Calculations on the point defect N_O in Ba2Sb2O5 in No. 62 with the study of a defect (r²SCAN, against HSE06's band edges) yield a defect's formation energy in mid-gap, under the growth that favours it of 2.20 eV.
Calculations on the point defect As_Se in KDySe2 in No. 166 with the study of a defect (r²SCAN, against HSE06's band edges, with one trapped carrier's self-interaction removed) yield a defect's formation energy in mid-gap, under the growth that favours it of 0.90 eV.
With the study of a defect (r²SCAN+rVV10, against HSE06's band edges, with one trapped carrier's self-interaction removed), we obtain for the point defect Cl_S in Ag12Ti5SnS18 in No. 1 a defect's formation energy in mid-gap, under the growth that favours it of -0.02 eV.
Calculations on B on Si's site in orthorhombic BeSiN2 in Pna21 with the study of a defect (r²SCAN, against HSE06's band edges) yield a defect's formation energy in mid-gap, under the growth that favours it of 0.94 eV.
Calculations on the point defect H_i in Cs2O2 (caesium peroxide) in No. 71 with the study of a defect (r²SCAN+rVV10, against HSE06's band edges) yield a defect's formation energy in mid-gap, under the growth that favours it of 0.29 eV and a formation energy of interstitial H⁺ at the valence-band top of 0.39 eV.
With the study of a defect (r²SCAN, against HSE06's band edges), we obtain for the point defect H_i in Tl2SrTe2 in No. 166 a defect's formation energy in mid-gap, under the growth that favours it of 1.54 eV.
Calculations on the point defect H_i in AlNbO3 in No. 189 with the study of a defect (r²SCAN, against HSE06's band edges) yield a defect's formation energy in mid-gap, under the growth that favours it of 1.97 eV.
Calculations on P on S's site in K3YSc2Se2S4 in C2/m with the study of a defect (r²SCAN, against HSE06's band edges) yield a defect's formation energy in mid-gap, under the growth that favours it of 1.15 eV.
Calculations on Ca on Dy's site in Dy3YSe6 in R-3 with the study of a defect (r²SCAN, against HSE06's band edges, with one trapped carrier's self-interaction removed) yield a defect's formation energy in mid-gap, under the growth that favours it of -0.25 eV.
Calculations on the point defect Pb_Bi in CaBi2MgCdI2Br10 in No. 5 with the study of a defect (r²SCAN+rVV10, against HSE06's band edges, with one trapped carrier's self-interaction removed) yield a defect's formation energy in mid-gap, under the growth that favours it of 0.78 eV.
Calculations on the point defect P_S in ZnBe2SeS2 in No. 36 with the study of a defect (r²SCAN, against HSE06's band edges, with one trapped carrier's self-interaction removed) yield a defect's formation energy in mid-gap, under the growth that favours it of 0.23 eV.
Calculations on the point defect H_i in GaB4As5 in No. 5 with the study of a defect (r²SCAN+rVV10, against HSE06's band edges) yield a defect's formation energy in mid-gap, under the growth that favours it of 1.97 eV.
With the study of a defect (r²SCAN+rVV10, against HSE06's band edges, with one trapped carrier's self-interaction removed), we obtain for S on Cl's site in MgZnGeSeBrCl3 in Pm a defect's formation energy in mid-gap, under the growth that favours it of 0.70 eV.
With the study of a defect (r²SCAN, against HSE06's band edges), we obtain for Mg on Sc's site in delafossite CuScO2 in R-3m a defect's formation energy in mid-gap, under the growth that favours it of -0.64 eV.
With the study of a defect (r²SCAN, against HSE06's band edges), we obtain for the point defect N_O in La2Pt2O7 in No. 227 a defect's formation energy in mid-gap, under the growth that favours it of 3.29 eV.
With the study of a defect (r²SCAN, against HSE06's band edges), we obtain for interstitial Ne in GaAlO3 in R-3 a defect's formation energy in mid-gap, under the growth that favours it of 4.33 eV and an interstitial's formation energy in mid-gap, from its element of 4.33 eV.
With the study of a defect (r²SCAN, against HSE06's band edges), we obtain for interstitial H in Mg3ZnS4 in P-43m a defect's formation energy in mid-gap, under the growth that favours it of 1.71 eV.
Calculations on the point defect H_i in Cs4NbAlAs4 in No. 23 with the study of a defect (r²SCAN+rVV10, against HSE06's band edges) yield a defect's formation energy in mid-gap, under the growth that favours it of 1.47 eV.
With the study of a defect (r²SCAN, against HSE06's band edges), we obtain for the point defect H_i in open-framework elemental silicon (Si24) in No. 63 a defect's formation energy in mid-gap, under the growth that favours it of 1.90 eV.
Calculations on the point defect Si_Ga in zincblende gallium mononitride with the study of a defect (r²SCAN, against HSE06's band edges) yield a defect's formation energy in mid-gap, under the growth that favours it of -0.60 eV.
Calculations on the point defect P_Te in ordered Mg0.25Cd0.5Zn0.25Te in No. 82 with the study of a defect (r²SCAN+rVV10, against HSE06's band edges) yield a defect's formation energy in mid-gap, under the growth that favours it of 0.62 eV.
With the study of a defect (r²SCAN, against HSE06's band edges), we obtain for the point defect H_i in Cu3SbSe3 in No. 62 a defect's formation energy in mid-gap, under the growth that favours it of 1.53 eV.
Calculations on the point defect H_i in Cs2Rb2PdTe2Cl2 in No. 63 with the study of a defect (r²SCAN+rVV10, against HSE06's band edges) yield a defect's formation energy in mid-gap, under the growth that favours it of 1.67 eV.
With the study of a defect (r²SCAN+rVV10, against HSE06's band edges), we obtain for the point defect B_C in CuC2N3 (copper(I) dicyanamide) in No. 63 a defect's formation energy in mid-gap, under the growth that favours it of 1.99 eV.